First-principles data

Within r²SCAN, SrTaCu2As3 [C2/m, #12] is found to have a volume of 22.6 Å³/atom.
MgRu2O5 [Cmcm, #63] was studied in r²SCAN, where its volume equals 11.9 Å³/atom.
Within r²SCAN, Ti3NbGe2 [Pmm2, #25] is found to have a magnetic moment of 0.00 μB/atom.
Within r2SCAN+U, the MnPdF4 (0001) surface [R-3, #148] (remark: may be polar) is found to have a surface energy of 0.68 J/m2.
Si3O6I [R-3m, #166] was studied in derived from G0W0@HSE06, where its widening of HSE06's gap by G0W0 equals 2.41 eV.
boron orthophosphate [C2221, #20] was studied in r²SCAN, where its shear modulus equals 79 GPa and its Young's modulus equals 159 GPa.
Within r²SCAN, the ZnBe3O4 (102) surface [I-42m, #121] is found to have a surface energy of 1.26 J/m2.
the SrAuAs (11-24) surface [P63/mmc, #194] was studied in r²SCAN, where its ionization potential equals 3.62 eV.
Within r2SCAN+rVV10, Zn2PdIrS5 [P1] is found to have a volume of 18.3 Å³/atom.
La2CuTiO6 [I-4m2, #119] was studied in HSE, where its formation energy equals -2.86 eV/atom.
Within a photovoltaic cell's simulation (drift-diffusion, with HSE06's gap and AMSET on r2SCAN's bands), rock-salt ScN [Fm-3m] is found to have a cell efficiency under the laser at 520 nm of 16.2 %, a fill factor under the laser at 520 nm of 74 %, a short-circuit current per watt under the laser at 520 nm of 410 mA/W and an open-circuit voltage under the laser at 520 nm of 0.54 V.
Li2Be2MnAl2O7 [P3m1, #156] was studied in r2SCAN+U, where its density equals 3.66 g/cm³ and its energy above competing phases equals 63 meV/atom.
The (0001) surface of Y2Fe3Ru [R-3m] was studied in GGA-PBEsol, where its work function equals 3.09 eV.
Within r²SCAN, NaLi4Sc6Cr3O6(CO3)10 [P1] is found to have a largest atomic moment of 2.31 μB, a magnetisation of 0.00 T and a lead of parallel spins over the best other order of -168 meV per magnetic atom.
Within r2SCAN+rVV10, HfSn3O5 [P21/c, #14] is found to have a density of 7.45 g/cm³, an energy above competing phases of 44 meV/atom and a cohesive energy of 5.70 eV/atom.
GeTeS4 [P-1, #2] was studied in r2SCAN+rVV10, where its formation energy equals -0.12 eV/atom.